Computed values

Calculations on ScInN2 (R-3m) (+2% biaxial strain in the (0001) plane) with MACE-MPA-0 (machine-learned potential) yield a lowest ω_opt(Γ) (< 0 if imaginary) of 82.87 cm-1. With PET-OMat-S (machine-learned potential), we obtain for PbFe2HfO6 (R3) a lowest ω_opt(Γ) (< 0 if imaginary) of 76.78 cm-1. With DFT (PBE), we obtain for ordered Ga0.5Al0.5Bi (P-4m2) a lowest ω_opt(Γ) (< 0 if imaginary) of 34.68 cm-1. With SevenNet-0 (machine-learned potential), we obtain for In2GaP3 (Imm2) (constrained to the In2GaAs3 lattice) a lowest ω_opt(Γ) (< 0 if imaginary) of 74.00 cm-1. With SevenNet-0 (machine-learned potential), we obtain for Mg2Mn3AlTe8 (R-3m) a lowest ω_opt(Γ) (< 0 if imaginary) of 17.33 cm-1. With MACE-MPA-0 (machine-learned potential), we obtain for a sheet of ordered W0.5Mo0.5Se2 a lowest ω_opt(Γ) (< 0 if imaginary) of 103.7 cm-1. With DFT (PBE), we obtain for Be2InN2Cl (P-6m2) (constrained to the Be2YN2Cl lattice) a lowest ω_opt(Γ) (< 0 if imaginary) of -131.3 cm-1. With SevenNet-l3i5 (machine-learned potential), we obtain for BaNbO3 (P63/mmc) a lowest ω_opt(Γ) (< 0 if imaginary) of -58.23 cm-1. Calculations on MnP-type nickel monosilicide (under an applied pressure of 5 GPa) with DFT (PBEsol) yield a lowest ω_opt(Γ) (< 0 if imaginary) of 162.7 cm-1. With MACE-MPA-0 (machine-learned potential), we obtain for Pt5AgCu3Al3 (P2/m) a lowest ω_opt(Γ) (< 0 if imaginary) of 64.42 cm-1. Calculations on ordered Sn0.125Si0.875C (P3m1) (uniaxial [0001] strain of -2%) with DFT (PBEsol) yield a lowest ω_opt(Γ) (< 0 if imaginary) of 76.88 cm-1, a mean clamped-ion dielectric constant of 7.475, a long-wavelength index of refraction (isotropic average) of 2.734 and a double refraction (ne − no) of 0.059. With PET-OMat-S (machine-learned potential), we obtain for GdYPt2Sn2 (R3m) a lowest ω_opt(Γ) (< 0 if imaginary) of 43.16 cm-1. With r2SCAN meta-GGA, we obtain for InAl2P3 (P3m1) (-3.6% biaxial strain in the (0001) plane) a lowest ω_opt(Γ) (< 0 if imaginary) of 64.96 cm-1 and a mean clamped-ion dielectric constant of 7.935. Calculations on SnGeSi4 (Imm2) (-2.25% equibiaxial strain in (001), other strain components zero) with GFN1-xTB (tight binding) yield a lowest ω_opt(Γ) (< 0 if imaginary) of 34.34 cm-1. Calculations on AgO4I (I-42m) (-1% biaxial strain in the (001) plane) with vdW-DF-C09 yield a lowest ω_opt(Γ) (< 0 if imaginary) of 69.98 cm-1. Calculations on MgGeCSe (R3m) with DFT-LDA yield a lowest ω_opt(Γ) (< 0 if imaginary) of 107.2 cm-1.